DFT results

Crystal  System  Method  Remark  Average adatom–adatom binding energy per atom of the cluster, isolated-adatom reference (positive = attractive) [eV]
Rh_2 on bare Ge(100)-p(2×2) featuring buckled surface dimers, no passivation  lowest form found, including any reaction with the surface  HSE06+D3(BJ)//r²SCAN+rVV10  the same calculation in r2SCAN+rVV10 missed its lab check; an atom lies within the surface; the lowest form lies wholly beneath the top layer; it reacts with the surface, and a lower structure may well be missing  -0.21